Simulation summary

Crystal, Case, Functional, Share of the named motion in the band [%]
"SiO2(101) (α-cristobalite, 4.9 single silanols/nm²)", "band of the bend of CH bonded to two C and Ru (mixed with the skeletal bend at CH bonded to two C and Ru; the 6th highest in wavenumber of 6 such; 5 modes per cell) at the reacting site before the step O-Ru(C5H5)(CO)2* + H2O → O-Ru(OH)(CO)2* + CpH (earlier: RuCpEt(CO)2 binds at O-H and loses Et as C2H6), 1.6 nm² supercell", r2SCAN+rVV10, 76